Calculated properties

We ran r2SCAN on r2SCAN+rVV10 geometries on an F atom (bonded to Mo; accepting an H bond from O) of intact adsorbed MoF6 on hydroxylated monoclinic HfO2(-111), with 2.3 terminal OH, 2.3 bridging OH and 2.3 H2O per nm² (coverage 0.76 per nm²) (remark: a bond of the surface opens) and found that its Bader charge of F (ground state) is -0.55 e.